Calculated properties

WSi₃O₈ [Cmmm] by PBE+U => calculated Eg 0.0 eV
zinc-blende PbS by HSE06 => calculated Eg 1.2 eV [experimental value: PbS (Fm-3m): band gap = 0.41 eV (direct)]